{"formula": "In4Pd6AgAu", "sg": "P3m1", "xc": "MACE-MPA-0 (machine-learned potential)", "remark": "without LO-TO splitting", "highest-frequency Γ mode without LO–TO splitting [cm⁻¹]": 170}
{"formula": "Ca2VInAl2S8", "sg": "P-42m", "xc": "PBEsol", "remark": "without LO-TO splitting", "highest-frequency Γ mode without LO–TO splitting [cm⁻¹]": 471}